formula; symmetry; case; theory; remark; result
filled skutterudite BaFe4Sb12; -; neutral vacant Sb site, 34-atom supercell, referenced to the pure elements; r2SCAN; doubtful; energy of formation 1.90 eV
Al5P2AsSb2(11-20) surface; R3m; 6.1-Å-thick slab; HSE06; -; electron affinity χ 4.84 eV